Compound & Symmetry & System & Functional & Remark & 1D anharmonic fundamental frequency along this mode [cm⁻¹] & First overtone ν02 (anharmonic) [cm⁻¹] & Anharmonic fundamental ν01 after H → D isotopic substitution [cm⁻¹] & Frequency ratio r = ω_H/ωD including anharmonicity & Relative frequency shift due to anharmonicity Δν_anh/ν_harm [%] \\
\hline
alpha-quartz germania & P3121, no. 152 & H interstitial defect complexed with a N-for-O substitution, charge +1, C1 symmetry, local vibrational mode: the highest of 3, mainly a stretch of N-H & r²SCAN & the neighbours' giving way would lower it by roughly 1% & 3076 & 5966 & 2285 & 1.346 & -5.4 \\
sphalerite zinc(II) selenide & - & H interstitial defect complexed with a Zn vacancy defect, charge -1, C3v symmetry, local vibrational mode: the highest of 2, mainly a stretch of Se-H & r²SCAN & - & 2138 & 4143 & 1548 & 1.381 & -5.6 \\
monoclinic hafnia & - & H interstitial defect complexed with a W-for-Hf substitution, charge 0, C1 symmetry, local vibrational mode: the highest of 3, mainly a stretch of W-H & r²SCAN & - & 2098 & 4140 & 1501 & 1.398 & -2.7 \\
zinc-blende GaAs & F-43m & B on Ga's site next to interstitial H, charge -1, C3v symmetry, local vibrational mode: the highest of 4, mainly a stretch of B-H & r²SCAN & - & 2339 & 4563 & 1740 & 1.344 & -4.7 \\
zinc-blende gallium(III) phosphide & - & H interstitial defect complexed with a Ga vacancy defect, charge -2, C3v symmetry, local vibrational mode: the highest of 3, mainly a stretch of P-H & r²SCAN & - & 2209 & 4284 & 1613 & 1.370 & -5.4 \\